Calculations on Mo on Si's site in 4H-SiC (P63mc) (on the quasi-cubic site of Si, net spin 1 μB at charge +1 and 2 μB at charge 0) with r2SCAN + one-dimensional multiphonon theory with HSE06 coupling (remark: from an extrapolated curve; other routes probably dominate; such values missed their lab check badly, and real capture can be far faster) yield a direct multiphonon capture cross-section at 300 K (hole capture at charge 0) of 5.8e-18 cm². Calculations on Ru_Ga in gallium(III) nitride (spin magnetic moments of 1 and 2 μB in charge states 0 and -1, respectively, metastable in charge state -1) with r2SCAN + one-dimensional multiphonon theory with HSE06 coupling (remark: the carrier changes its orbital on the way; one charge would lose its carrier to a band; such values missed their lab check badly, and real capture can be far faster) yield a direct multiphonon capture cross-section at 300 K (electron capture at charge 0) of 4.9e-20 cm². With DD-r2SCAN + one-dimensional multiphonon theory with HSE06 coupling, we obtain for N_i in indium gallium zinc oxide (P2/m) (cation-ordered structure, total magnetic moment 1 μB for q = +2 and 2 μB for q = +1, metastable configuration at q = +2) (remark: one charge is never the lowest (negative U); other routes probably dominate; such values missed their lab check badly, and real capture can be far faster) a direct multiphonon capture cross-section at 300 K (electron capture at charge +2) of 3.5e-20 cm². Calculations on Pb_Si in low quartz (silicon dioxide) (spin magnetic moments of 0 and 1 μB in charge states 0 and -1, respectively) with r2SCAN + one-dimensional multiphonon theory with HSE06 coupling (remark: other routes probably dominate; such values missed their lab check badly, and real capture can be far faster) yield a direct multiphonon capture cross-section at 300 K (hole capture at charge -1) of 5.9e-21 cm². Calculations on Ge_i in elemental silicon (spin magnetic moments of 1 and 0 μB in charge states +1 and 0, respectively, metastable in charge state +1) with HSE06 + one-dimensional multiphonon theory (remark: one charge is never the lowest (negative U); from an extrapolated curve; other routes probably dominate; such values missed their lab check badly, and real capture can be far faster) yield a direct multiphonon capture cross-section at 300 K (electron capture at charge +1) of 3.6e-18 cm², a direct multiphonon capture cross-section at 150 K (electron capture at charge +1) of 5.8e-21 cm², a direct multiphonon capture cross-section at 450 K (electron capture at charge +1) of 7.1e-17 cm², a direct multiphonon capture coefficient at 300 K (electron capture at charge +1) of 7.6e-11 cm³/s and an activation energy of the capture cross-section near 300 K (electron capture at charge +1) of 0.21 eV. With HISS + one-dimensional multiphonon theory with HSE06 coupling, we obtain for Ta_Hf in m-hafnium dioxide (spin magnetic moments of 0 and 1 μB in charge states +1 and 0, respectively) (remark: near or past the s-wave limit, so it only shows fast capture; such values missed their lab check badly, and real capture can be far faster) a direct multiphonon capture cross-section at 300 K (electron capture at charge +1) of 3.7e-14 cm². Calculations on C_i in aluminium nitride (spin magnetic moments of 0 and 1 μB in charge states +4 and +3, respectively) with DD-r2SCAN + one-dimensional multiphonon theory with HSE06 coupling (remark: one charge is never the lowest (negative U); the same atoms are lower as another defect; an unsure charge correction; the repulsion is overstated; such values missed their lab check badly, and real capture can be far faster) yield a direct multiphonon capture cross-section at 300 K (hole capture at charge +3) of 2.1e-23 cm². With HISS + one-dimensional multiphonon theory with HSE06 coupling, we obtain for Zn_Si in beta-trisilicon tetranitride (spin magnetic moments of 1 and 2 μB in charge states +1 and 0, respectively) (remark: the spin is unsure; a lower electronic state was found; one vibration describes it poorly; the carrier changes its orbital on the way; from an extrapolated curve; such values missed their lab check badly, and real capture can be far faster) a direct multiphonon capture cross-section at 300 K (hole capture at charge 0) of 4.1e-24 cm². Calculations on C_Ge-Vac_Ge in germanium (spin magnetic moments of 1 and 2 μB in charge states -1 and -2, respectively) with DD-r2SCAN + one-dimensional multiphonon theory with HSE06 coupling (remark: the spin is unsure; depends on the cell's size; from an extrapolated curve; other routes probably dominate; such values missed their lab check badly, and real capture can be far faster) yield a direct multiphonon capture cross-section at 300 K (electron capture at charge -1) of 1.6e-18 cm².